formula; functional; d_min(C–Ir), adsorbate C to surface Ir [Å]; d_min(O–Ir), adsorbate O to surface Ir [Å]; longest carbon-carbon bond length in the adsorbate [Å]; C-O bond length of the adsorbed species [Å]
cyclo[C(CH₂)CCCHCH(O)]* on Ir(100); rev-vdW-DF2; 2.01; 2.05; 1.58; 1.43